Computed values

tetragonal Ni8Sb (space group I4/mmm, No. 139), V_{Ni}[0] defect (next to 10 Ni and 2 Sb), 27-atom cell | HSE06 hybrid DFT | density of states within about 0.4 eV of the Fermi level: 0.339 states/eV per atom | spin polarisation near the Fermi level: -21.10 % | net spin moment of the cell: 17.32 μB | largest spin moment on one atom: 0.932 μB